Computed values

YAlF<sub>6</sub> (Fm-3m, #225) | r2SCAN meta-GGA | lowest optical-branch frequency at the BZ center (negative for an imaginary mode) -25.42 cm⁻¹